First-principles data

amorphous In-Ga-Zn-O (In:Ga:Zn = 1:3:2), hydroxyl's O at interstitial H (charge +1) by r2SCAN with half a core hole (remark: such values missed their lab check; a learned potential made the glass; some sites include a lasting rearrangement of the glass) -> variability (1 SD) of the shift in the intensity-weighted mean energy of the O K-edge absorption across 35 sites 0.27 eV, average defect-induced shift in the spectral centroid of the O K edge, same atom with and without the defect, for the 3 absorbing sites bonded to 2 Ga 1.19 eV, O K-edge absorption centroid shift relative to the same atom without the defect, averaged over the 5 sites coordinated by 1 Ga and 1 Zn 1.29 eV, O K-edge absorption centroid shift relative to the same atom without the defect, averaged over the 3 sites coordinated by 1 Ga and 2 Zn 1.43 eV, O K-edge absorption centroid shift relative to the same atom without the defect, averaged over the 6 sites coordinated by 1 In and 1 Ga 1.43 eV, shift of the O K-edge absorption centroid relative to the same atom without the defect, mean over the 4 sites bonded to 1 In, 1 Ga and 1 Zn 1.12 eV